Calculations on the reaction O-H* + Hf(NMe2)4 → O-Hf(NMe2)3* + HNMe2 (Hf(NMe2)4 = tetrakis(dimethylamido)hafnium) at a full inhibitor layer of butylphosphonic acid (bound by BuPO3H2 + OH* → PC4H10O3* + H2O; 3.4 per nm²), less one molecule per cell, on amorphous SiO2 with 4.1 OH/nm² (A = 1.45 nm² per cell) with r2SCAN+rVV10 (remark: an unconfirmed saddle; one patch of a glass that a learned potential made; the slab has a lower form) yield a r‡(H–N) for the reacting atoms of 1.03 Å, a r‡(Hf–O) for the reacting atoms of 3.10 Å, a r‡(O–H) for the reacting atoms of 1.95 Å and a r‡(Hf–N) for the reacting atoms of 2.31 Å.
Calculations on the reaction N-H* + Mo(NMe2)4 → N-Mo(NMe2)3* + HNMe2 (Mo(NMe2)4 = tetrakis(dimethylamido)molybdenum) at a full inhibitor layer of acetic acid (bound by AcOH + NH2* → C2H3O2* + NH3; 4.3 per nm²) on amorphous Si3N4 with 4.3 NH2 and 4.3 NH per nm² (1.16 nm² cell) with r2SCAN+rVV10 (remark: one patch of a glass that a learned potential made; the slab has a lower form) yield a shorter forming-or-breaking H-N distance at the TS of 1.28 Å, a longer active H-N distance in the transition state of 1.35 Å, a shorter forming-or-breaking Mo-N distance at the TS of 2.24 Å and a longer active Mo-N distance in the transition state of 3.53 Å.